When La3Mn2N5 (#71) is calculated with r2SCAN, the principal EFG component V_zz at the Mn site is 12.9 ×10²¹ V/m², the EFG asymmetry parameter η at the Mn site is 0.11, the size of the Mn NMR quadrupolar coupling C_Q is 103 MHz and the max. NQR freq. (Mn) is 30.9 MHz.